AlN, aluminum-site phosphorus (P(Al)), defect charge -2, P relaxes away from the ideal site / HSE06 / P–N distance for the 2 nearest N atoms among the neighbors of P and of its initial site: 1.82 Å / longitudinal force constant between P and each of the 2 nearest N atoms neighboring it or its starting site: 10.5 eV/Å² / interatomic distance from P to its 3rd nearest N among the neighbours of P and of its original site: 2.64 Å / P–N stretching force constant for the 3rd nearest N among the neighbors of P and of its initial site: 1.6 eV/Å² / interatomic distance between P and the 4th nearest of the nitrogen atoms neighboring it or its starting position: 2.86 Å / P–N bond-stretching force constant (4th closest N atom among the neighbours of P and of its original site): 2.4 eV/Å²
InN, indium-site phosphorus (P(In)), q = +2 / PBEsol / d(P–N) to the closest N atom: 1.72 Å / distance from P to each of its 2nd to 4th closest N neighbours: 1.72 Å